[at 532 nm, r²SCAN carried to HSE06's gap by Miller's rule] Zn(IO3)(OH) (Cc): maximum SHG coefficient d for parallel pump and harmonic polarizations at 532 nm = 4.89 pm/V, powder d_eff (λ = 532 nm) = 3.32 pm/V, d_eff²/n³ for phase-matched SHG at 532 nm = 0.00 pm²/V², largest phase-matchable effective SHG coefficient at 532 nm = 0.00 pm/V